Calculated properties

At the HSE06 level, Pd on Zn's site in wurtzite ZnO (space group P63mc) (in its lowest form at each charge) (remark: not checked against measurements) shows a change in charged-state formation energy at EF = VBM, q = +1, hydrostatic ΔV/V = -1.5% of 94 meV, a change in charged-state formation energy at EF = VBM, q = +1, hydrostatic ΔV/V = +1.5% of -92 meV, a change in defect formation energy at -2% biaxial strain in the (001) plane for charge state +1, with the Fermi level at the VBM of 156 meV, a change in defect formation energy at +2% biaxial strain in the (001) plane for charge state +1, with the Fermi level at the VBM of -179 meV, a change in defect formation energy at -1% strain under uniaxial stress along [100] for charge state +1, most favorable orientation, Fermi level at the VBM of 39 meV and a change in defect formation energy at +1% strain under uniaxial stress along [100] for charge state +1, most favorable orientation, Fermi level at the VBM of -9 meV.

According to r2SCAN+rVV10, the reaction Si-CH3 + CH3OH → Si-OCH3 + CH4 of one molecule with one Si-CH3 bond in hydrogenated amorphous silicon carbide (SiC:H) with 42% H (modelled as Si40C44H60) (at one 1.89 Å bond picked for a low product, with the attacked Si bonded to 4 C, and the leaving C to 3 H and 1 Si at angles of 104°, 109° and 122° to the bond) (remark: this method missed its lab check on reaction energies; the glass is a bond-switching model) has an energy change on reaction (starting from the free gas and the empty glass, by-product lost to the gas phase, negative if energetically favoured) of -1.48 eV.

According to RPBE, N diffusion along the coincidence interface of Cu(111) with N-terminated TiN(111) (surface cell ratio 4:3, misorientation 30°, ε1 = -2.4% and ε2 = -2.4% in TiN) (remark: the same calculation in r2SCAN missed its lab check; an idealized interface) has a [-101] diffusion activation energy, migration plus any defect formation of 0.82 eV, a [1-21] diffusion activation energy, migration plus any defect formation of 0.82 eV, an activation energy difference relative to bulk diffusion, along the easiest direction of -0.04 eV and an activation energy of the triple product sδD_gb minus that of bulk diffusion (easiest direction) of -0.15 eV.

According to r2SCAN, an O atom (bonded to 2 Ga and 1 Zn; 2.80 Å from the defect) at interstitial H (charge +1; as a hydroxyl; nearest metals Ga at 2.3 Å, Zn at 2.4 Å, Zn at 2.4 Å, Ga at 2.7 Å and Zn at 2.7 Å) in amorphous In-Ga-Zn oxide (In:Ga:Zn = 1:3:2) (remark: such values missed their lab check; a learned potential made the glass) has a ¹⁷O quadrupole coupling C_Q (eQV_zz/h) of 6.35 MHz and a quadrupole asymmetry parameter η of 0.64.

At the r2SCAN+rVV10 level, a Si atom (bonded to 3 O and C) of intact adsorbed SiPh(OMe)3 on dried a-SiO2 with strained, exposed Si atoms and 1.4 free OH groups per nm² (adsorption density 0.69 nm⁻²) (remark: one small patch, and a learned potential made the glass; the surface is metastable, as it has a lower form; at best metastable, as a reacted form is lower) shows a shortest Si–O bond length of 1.60 Å, a length of the longest silicon–oxygen bond of 1.73 Å, a Si-C bond distance of 1.84 Å and a Δz above the uppermost heavy atom of the adsorbate-free surface of 1.2 Å.

According to DD-PBE0 on HSE06 geometries, Nb_Al in α-Al2O3 (q = +1, S = 1/2, approximately C1 symmetry) has a total net spin on aluminum atoms of 0.02 electrons, a total net spin on niobium atoms of 0.77 electrons and a total net spin on oxygen atoms of 0.21 electrons.

At the ωB97M(2) with measured sublimation enthalpies level, the reaction Ir(C2H4)2Cp(g) + 9/8 NH3(g) → Ir(s) + 7/8 CpH(g) + 7/4 C2H4(g) + 9/8 HCN(g) + 3/2 H2(g) (remark: the same calculation in ωB97M-V missed its lab check) shows a reaction enthalpy ΔH at T = 298 K of 2.70 eV.

At the rev-vdW-DF2 on r2SCAN+rVV10 geometries level, the reaction Si-O + HBr → Si-Br + H-O of one molecule with one Si-O bond in organosilicate glass (SiCOH) with one methyl group to three Si (modelled as Si30C10O55H30) (at one 1.62 Å bond picked as typical, with the attacked Si bonded to 4 O, and the leaving O to 2 Si at an angle of 137° to the bond) (remark: barely checked against measurements; the glass is a bond-switching model; probably about 0.2 eV too low, to judge by coupled cluster on molecules; the attacked bond doesn't fully break) shows a TS energy (relative to the isolated molecule and bare glass) of 1.42 eV and an activation energy Ea from the lowest-energy pre-reaction state at the bond of 1.34 eV.

At the PBEsol ΔSCF on r2SCAN+rVV10 geometries level, a surface Si atom (bonded to 3 Ge, and to O of the adsorbate; 4.4 Å below the adsorbate-free surface's top heavy atom) beside reacted O3 (split into 3 × O (on Si)) on clean Si0.5Ge0.5(100)-p(2×2) with buckled dimers (adsorption density 0.82 nm⁻²) (remark: one random arrangement of the alloy; other products may be lower) shows a BE(Si 2p3/2) relative to E_vac of the surface prior to adsorption (single-line experimental calibration) of 105.07 eV and a Si 2p3/2 chemical shift referenced to the substrate's own Si 2p3/2 line of 0.78 eV.

At the r2SCAN level, the V_Ni-C_i associate in Ni2Si (space group Pnma) (Ni vacancy (4c, nearest neighbour Si at 2.32 Å)) (remark: not checked against measurements) shows a formation energy above that of the most favorable C site, at the Ni-rich extreme where the formation energy of a native defect falls to zero of 1.92 eV, a formation energy above that of the most favorable C site, at the Si-rich extreme where the formation energy of a native defect falls to zero of 0.11 eV and a defect formation energy relative to the lowest-energy C site, with chemical potentials halfway between their extremes of 0.40 eV.

According to HSE06 on r2SCAN geometries, an O atom (bonded to 1 In, 1 Ga and 1 Zn; 2.86 Å from the defect) at an O vacancy holding one H (charge -1; as H on metal; the missing O was bonded to 2 Ga and 1 Zn; nearest metals Ga at 1.7 Å, Zn at 1.9 Å, Ga at 2.5 Å, Zn at 3.2 Å and Ga at 3.3 Å) in amorphous oxide with a metal composition of In:Ga:Zn = 1:3:6 (remark: such values missed their lab check; a learned potential made the glass; it may ionize in a larger cell; metals trap two of the electrons, and in HSE06 such forms are almost never as stable as charge +1) has a ¹⁷O quadrupole coupling C_Q (eQV_zz/h) of 3.95 MHz.

At the r2SCAN level, the 10 O atoms (those within 4 Å of the defect) at interstitial H (charge -1; as H on metal; nearest metals Zn at 1.6 Å, In at 1.9 Å, Zn at 2.2 Å, In at 3.2 Å and In at 3.2 Å) in amorphous In-Zn oxide (In:Zn = 1:1) (remark: not checked against measurements; a learned potential made the glass; usually not the lowest form at this charge; without the cell's charged background, about 0.2 eV higher per unit of positive charge) shows an average initial-state O 1s core-level binding energy shift relative to the same atoms in the defect-free structure of -0.19 eV.

According to HSE06, the P_Si-Mg_Si associate in β-Si3N4 (lowest-energy configuration for each charge state) (remark: not checked against measurements) has a trace of the relaxation volume tensor for q = +1, EF at the VBM of 6.7 Å3 and a trace of the relaxation volume tensor for q = +1, EF at the CBM of 8.9 Å3.

At the r2SCAN level, Sn-for-Si substitution at the β-Si3N4(0001)/Si-terminated CoSi2(111) CSL interface (0.49 nm² of interface per solute atom, surface cell ratio 4:1, relative rotation 0°, residual Si3N4 strain -1.2% / -1.2%) (remark: this method missed its lab check; an idealized interface, with no sites tried inside the Si3N4; depends on the coverage, as the cell is narrow; the fracture surfaces are metastable; includes a transfer of charge that parted faces wouldn't have) shows a Rice-Wang embrittlement energy per solute atom, signed negative for embrittlers and positive for cohesion enhancers, solute ending up on the Si3N4 fracture surface of -0.79 eV and an areal change in work of separation caused by the solute (negative if embrittling), solute on the Si3N4 fracture surface of -0.26 J/m2.

According to LAK on r2SCAN geometries, a Zn atom (bonded to 4 O at 1.98 to 2.08 Å) in a-InZnO (In:Zn = 1:3) (undefected host, quenched structure no. 6) (remark: such values missed their lab check; a learned potential made the glass) has a ⁶⁷Zn quadrupolar coupling constant C_Q of 21.4 MHz.

At the HSE06 level, Pt on Ti's site in tetragonal SrTiO3 (space group I4/mcm) (charge +1, spin 1/2, about C1 symmetry, nucleus: Sr with 12 O at 2.64 to 2.86 Å, 3.38 Å from the atom with the most spin) (remark: some of the distortion may be the host's own; the isotropic part lacks core polarization) shows a principal HFCC A(⁸⁷Sr), smallest in magnitude of -0.44 MHz, a ⁸⁷Sr hyperfine principal value A2 (ordered by magnitude) of -0.53 MHz and a ⁸⁷Sr A-tensor principal value A3 (ordered by increasing magnitude) of -1.61 MHz.

At the HSE06 ΔSCF on r2SCAN+rVV10 geometries level, a C atom (bonded to 2 H and 2 C; one of 2 alike) of intact adsorbed Ru(EtCp)2 on hydroxylated monoclinic ZrO2(-111), with 4.5 bridging OH per nm² (coverage 0.75 per nm²) (remark: its lab check passed, but had no case like this) shows a BE(C 1s) relative to E_vac of the surface prior to adsorption (single-line experimental calibration) of 289.97 eV.

According to HISS, Ta_Ga in cubic GaP (spin-polarized, total moment 0 μB at charge state +2 and 1 μB at charge state +1) (remark: such values missed their lab check) has a 0 K emission peak width (FWHM) for capture of a CBM electron by the +2 charge state of 0.16 eV.

According to r2SCAN, the La_Hf-C_O associate in ordered Hf0.5Zr0.5O2 (space group Pc) (ordered alloy, lowest-energy configuration for each charge state) (remark: not checked against measurements) has a trace of the relaxation volume tensor for q = -1, EF at the VBM of 17.2 Å3, a trace of the relaxation volume tensor for q = -1, EF at the CBM of 15.2 Å3, a dΔE_f/dε for (001) in-plane biaxial strain (positive in tension), q = -1, εF = 0 at the VBM of -205 meV/% and a slope of defect formation energy vs. tensile strain, uniaxial stress along [100], charge -1, Fermi level at the valence band edge of -86 meV/%.

According to r2SCAN+rVV10//rev-vdW-DF2, cyclo[CH(SiI2)CHCHCHCH]* on Si-terminated HfSi(210) (b < c < a setting) (remark: the same calculation in rev-vdW-DF2 missed its lab check) has an E_form using HI, SiH4, CH4 and H2 gases as references of 2.29 eV.

At the ωB97M-V/SMD//B3LYP-D4 with no outer waters level, the aqueous equilibrium [Bi(C2H5NO2)(OH)(H2O)3]²⁺ + C2H4NO2⁻ ⇌ [Bi(C2H4NO2)2(H2O)3]⁺ + H2O (ligand, in any protonation state: glycinate) (remark: this method missed its lab check; the method's mean absolute error on like measurements is 9.3 log units) shows a log10 K_assoc at T = 25 °C of 13.4 and a ΔrG⦵(25 °C) of -76.5 kJ/mol.

At the ωB97M-V on a saddle from the learned potential OrbMol-v2 level, the bimolecular oxidative-addition reaction between MoI4(g) and Si2H6(g) producing Mo(SiH3)2I4(g) (remark: not checked against measurements; DFT didn't confirm this saddle) shows a relative electronic energy of the singlet TS for step 2 of 2 (separated reactants taken as zero) of 94.1 kJ/mol.

At the PBEsol on r2SCAN geometries level, Pt solute in WC (space group P-6m2) (rich limits from the elemental reference phases or the onset of spontaneous vacancy formation, neglecting secondary compound phases) (remark: the same calculation in r2SCAN missed its lab check) shows an equilibrium Ea for W-vacancy-assisted diffusion from the ground-state site, W-rich of 10.03 eV and an equilibrium activation energy for diffusion by the W vacancy mechanism, relative to its most stable site (C-rich limit) of 9.53 eV.

At the PW6B95-D3(BJ)//ωB97X-D3(BJ) level, the gas-phase oxidative addition Ir(hfac)(CO)2 + CH4 → IrH(hfac)(CH3)(CO)2 (hfac: hexafluoroacetylacetonate) (remark: the same calculation in ωB97M-V missed its lab check on transition metals' reaction enthalpies) shows a ΔH of reaction at 298 K of 61.1 kJ/mol.

According to rev-vdW-DF2, an ordered monolayer of the carboxylic acid C12H25NO2 (R-COOH → RCOO* + H*, R = 11-aminoundecyl, H* on a surface anion) on bare GaN(10-10) (3.04 molecules per nm², 1 per cell) has a number of gauche defects in the chains of 0 per cell, a ⟨N_bonds⟩ (molecule–surface) of 2 per molecule and an average O–Ga bond length (molecule–surface) of 1.98 Å.

According to RPBE//rev-vdW-DF2, AlCl2/D0_23-ZrAl3(110) (Al-terminated) (remark: the same calculation in rev-vdW-DF2 missed its lab check) has a formation energy relative to Al(s), HCl(g) and H2(g) of -2.83 eV.

At the harmonic transition-state theory on optB88-vdW//rev-vdW-DF2 level, the decomposition of adsorbed AlH2(hfac) to adsorbed AlH2 and adsorbed hfac on Cu(111) (hfac: hexafluoroacetylacetonate) (remark: the same calculation in rev-vdW-DF2 missed its lab check on barriers; a bond is so stretched that an adsorbate may be little more than its pieces; DFT didn't follow the whole path) shows a log10(kf/s⁻¹) at 200 °C of -4.1, a log10(kf/s⁻¹) at 300 °C of -0.9 and a log10(kf/s⁻¹) at 400 °C of 1.3.

According to transition-state theory on RPBE with PBEsol's prefactor, an individual F atom on the (110) surface of V (remark: the same calculation in r2SCAN+rVV10 missed its lab check on barriers; the program warned about an electronic state; the slab's magnetism may be an artefact; only a scale, as the barrier is under 3 kT) has a jump rate per path along the easiest diffusion direction at 400 °C of 4.2e+11 s⁻¹.

At the DD-r2SCAN level, the H_i-C_O associate in bixbyite In2O3 (space group Ia-3) (spin-polarized, total moment 1 μB at charge state 0 and 0 μB at charge state -1) (remark: one charge is never the lowest (negative U); such values missed their lab check) shows a vertical photoionisation energy for electron release from charge state -1 of 1.61 eV.

According to PBEsol on r2SCAN geometries, dissolved Mo in V2N (space group P-31m) (rich limits set by the pure elements or spontaneous vacancies, ignoring other compounds) (remark: not checked against measurements) has an activation energy for interstitial diffusion at equilibrium under V-rich conditions, referenced to the most stable site of 6.45 eV and an activation energy for interstitial diffusion at equilibrium under N-rich conditions, referenced to the most stable site of 8.14 eV.

According to r2SCAN-D4//ωB97X-D3(BJ), the gas-phase oxidative addition Rh(hfac)(CO) + CH3OH → RhH(CH3O)(hfac)(CO), hfac = 1,1,1,5,5,5-hexafluoropentane-2,4-dionate (hfac: hexafluoroacetylacetonate) (remark: the same calculation in ωB97M-V missed its lab check on transition metals' reaction enthalpies) has a ΔH of reaction at 298 K of -65.9 kJ/mol.

According to LAK on r2SCAN geometries, an In atom (neighbours O at 2.05, 2.06, 2.13, 2.17 and 2.20 Å; nearest metal In at 3.38 Å; 5.12 Å from the defect) at an O vacancy with one H 2.7 Å away (charge 0; as H on metal; the missing O was bonded to 1 In, 1 Ga and 2 Zn; the metals nearest to the vacant site are Ga at 1.7 Å, In at 2.0 Å, Zn at 2.8 Å, Zn at 3.0 Å and Zn at 3.0 Å) in amorphous oxide with a metal composition of In:Ga:Zn = 3:1:2 (remark: not checked against measurements; a learned potential made the glass; it may ionize in a larger cell; the isotropic part lacks core polarization; this form is never the stable one in HSE06) has an isotropic hyperfine interaction with the indium-115 nucleus of 92.0 MHz, an A_min(¹¹⁵In) (hyperfine principal value of smallest magnitude) of 88.0 MHz, an intermediate-magnitude principal value of the ¹¹⁵In hyperfine tensor of 89.0 MHz and a ¹¹⁵In HFCC (largest-magnitude principal component) of 98.0 MHz.